DFT results

Within PET-OMAD-S (machine-learned potential), InGaAl4P4As2 [No. 5] is found to have a volume of 21.9 Å³/atom.
Within PET-OMAD-S+D3(BJ) (machine-learned potential), a sheet of W3S5Se [Cm] (1 layer) is found to have a cleavage energy of 0.90 J/m2.
Within r2SCAN+D4, a two-dimensional (2D) nanosheet of Sb$_2$Se$_3$ [Pnma, orthorhombic] (layer number N = 1) (remark: doubtful: it includes the strain energy of another functional's geometry) is found to have an energy of formation of -0.19 eV/atom.
Within DFT (PBEsol), fcc Ag is found to have a density of states within about 0.4 eV of the Fermi level of 0.292 states/eV per atom, a Drude plasma energy (mean over directions) of 9.204 eV and a resistivity times mean free path, ρλ (mean over directions) of 8.369 10⁻¹⁶ Ω m². In experiments on it, the plasma energy is 9 eV.
The (11$\bar{2}$0) facet of TiNiSi$_4$ [R$\bar{3}$m, rhombohedral] (film thickness 9.1 Å) was studied in PET-OMat-S (machine-learned potential), where its surface energy equals 1.42 J/m2.
Within DFT (PBE), antimony at the germanium position in a sheet of GeS (dopant: Sb, 12.5%) (remark: doubtful: the moment doesn't fit the electron count, so bands are partly filled on this k-mesh) is found to have a calculated widest gap near the Fermi level of 1.072 eV and a calculated gap between filled and empty levels of 0.000 eV.
The (10$\bar{1}$1) facet of R8 Si [R$\bar{3}$, rhombohedral] (H-terminated 15.1 Å slab) was studied in PET-OMat-S (machine-learned potential), where its surface energy relative to the bulk and H2 molecules equals 0.047 J/m².
ordered PbSe$_{0.25}$S$_{0.75}$ [Pm$\bar{3}$m, cubic] was studied in SevenNet-0 (machine-learned potential), where its highest zone-centre vibration of the computed cell equals 76.39 cm⁻¹ and its energy of mixing from PbS and PbSe in the Fm-3m structure equals 8.135 meV/atom.